| crystal | case | method | longest N-H bond length in the molecule [Å] | pore dilation (average lateral displacement of the closest sheet atoms away from the guest species) [angstrom] | maximum atomic displacement in the sheet [angstrom] | net magnetic moment [μ_B] |
|---|---|---|---|---|---|---|
| one NH3 molecule on free-standing pristine hexagonal bilayer SiO2 | in its well within the opening | r2SCAN+rVV10 | 1.019 | 0.02 | 0.13 | 0.00 |